* VNa<sub>3</sub>Br<sub>6</sub> (C2, no. 5), (100) facet, film thickness 10.1 Å: HSE06 largest spin moment on one atom 1.942 μB
* ReIn<sub>6</sub>O<sub>12</sub> (R-3, no. 148): r2SCAN largest spin moment on one atom 0.524 μB
* MnSrF<sub>6</sub> (R-3m, no. 166), S<sub>F</sub> center, on 1 of 24 sublattice sites: LDA+U largest spin moment on one atom 2.924 μB
* TiV2Se6, neutral Ti-on-V antisite in a sheet, 27-atom cell: HISS largest spin moment on one atom 1.811 μB
* DyAlO<sub>3</sub> (dysprosium orthoaluminate) (Pnma, no. 62), (001) facet, film thickness 10.3 Å: HSE06 largest spin moment on one atom 4.915 μB
* RuLiRbF<sub>6</sub> (P312, no. 149), (11-20) facet, film thickness 5.3 Å: PBEsol largest spin moment on one atom 2.273 μB
* NaSr3RuO6 (R-3c), neutral Na vacancy, 44-atom cell: PBEsol (remark: not the ground state) largest spin moment on one atom 1.555 μB
* Y₂MnSe₃S (No. 166): PBEsol largest spin moment on one atom 4.224 μB, energy of mixing from Y2MnS4 and Y2MnSe4 in the Fd-3m structure 2.447 meV/atom
* CuSO<sub>4</sub> (copper sulphate) (P2<sub>1</sub>/m, no. 11), 2D sheet, thickness 1 layer: PBEsol+D3 (remark: not the ground state) largest spin moment on one atom 0.000 μB
* Co<sub>2</sub>PbF<sub>6</sub> (P-31m, no. 162): B1WC largest spin moment on one atom 2.739 μB
* K<sub>2</sub>MnCl<sub>6</sub> (potassium hexachloromanganate(IV)) (Fm-3m, no. 225): PBEsol largest spin moment on one atom 2.724 μB
* CoTeO<sub>3</sub> (cobalt(II) tellurite) (Pnma, no. 62), (001) facet, film thickness 10.5 Å: r²SCAN+rVV10 (remark: not the ground state; doubtful: the result may have an error that comes from the set-up or the analysis) largest spin moment on one atom 2.582 μB